We ran RPBE on Rh/Cu(100) (single adatom) (remark: the same calculation in r2SCAN+rVV10 missed its lab check on metal adatoms) and found that its E_ads (vs. isolated atom, negative = bound) is -3.547 eV. We ran RPBE on the Cu monomer on Ru(0001) with a quarter of the first-layer atoms replaced by Ta (remark: the same calculation in r2SCAN+rVV10 missed its lab check on metal adatoms; the added element's arrangement is assumed) and found that its E_ads (vs. isolated atom, negative = bound) is -3.018 eV.